First-principles data

monoclinic ordered In₀.₂Ga₀.₂Al₀.₆As (Cm), (010) face, film thickness 6.1 Å / DFT-r2SCAN / γ_surf: 0.8 J m⁻²
Ta5Pt (Cmmm), (010) surface, 13.5 Å film / MACE-MPA-0 (machine-learned potential) / γ_surf: 2.7 J m⁻²
hexagonal RuCo₃ (P6̄m2), (112̄0) face, film thickness 3.8 Å / DFT-PBEsol / γ_surf: 3.0 J m⁻²
tetragonal PdNi₄Cu₄ (I4/mmm), (110) face, film thickness 10.7 Å / MS-B86bl (remark: doubtful: it includes the strain energy of another functional's geometry) / γ_surf: 2.2 J m⁻²
monoclinic ordered RbCl₀.₈I₀.₂ (C2/m), (100) face, film thickness 20.5 Å / DFT-HSE06 / γ_surf: 0.2 J m⁻²
monoclinic ordered YSc₀.₅Ga₀.₅N₂ (C2/m), (010) face, film thickness 6.5 Å / MACE-MPA-0+D3(BJ) (machine-learned potential) / γ_surf: 2.0 J m⁻²
cubic BaNiSb (P2₁3), (110) face, film thickness 9.7 Å / MACE-MPA-0 (machine-learned potential) / γ_surf: 0.6 J m⁻²
Ca2NBr (R-3m), (11-20) surface, 7.3 Å film / DFT-r2SCAN / γ_surf: 0.9 J m⁻²
tetragonal LaPdAgSn₂ (P4/nmm), (100) face, film thickness 4.6 Å / MACE-MPA-0 (machine-learned potential) / γ_surf: 0.8 J m⁻²
tetragonal Cs₂VF₄ (I4/mmm), (001) face, film thickness 14.6 Å / vdW-DF-C09 (remark: not the ground state; doubtful: it includes the strain energy of another functional's geometry) / γ_surf: 0.2 J m⁻²
monoclinic La₂AuP₂O (C2/m), (110) face, film thickness 11.9 Å / HSEsol+SOC (remark: doubtful: it includes the strain energy of another functional's geometry) / γ_surf: 1.2 J m⁻²
trigonal IrPt₂ (P3̄m1), (101̄0) face, film thickness 12.0 Å / DFT-HSE06 (remark: doubtful: it includes the strain energy of another functional's geometry) / γ_surf: 2.1 J m⁻²